Computed values

[PBEsol on rescaled r2SCAN geometries] GaN (#186), brittle cleavage on a (10-10) plane containing an interstitial lithium layer, hexagonal wurtzite, lithium sheet concentration 1.51 atoms per nm² or 1 for every 4 primitive 2D cells, uncharged cell, split between atomic planes spaced 1.84 Å, each surface exposing both Ga and N (remark: not checked against measurements; may be of another magnetic state): relaxed ΔW_sep per Li atom (bulk-to-surface E_seg, negative if embrittling) = -2.40 eV, relative change in relaxed W_sep vs. the pure crystal = -16.4 %, relaxed W_sep (total for the two surfaces) = 2.97 J m⁻²